Compound  Space group  Theory  Volume [Å³ per atom]
aluminum vanadium oxide Al₂VO₄  P4₁22  DFT (r2SCAN)  9.5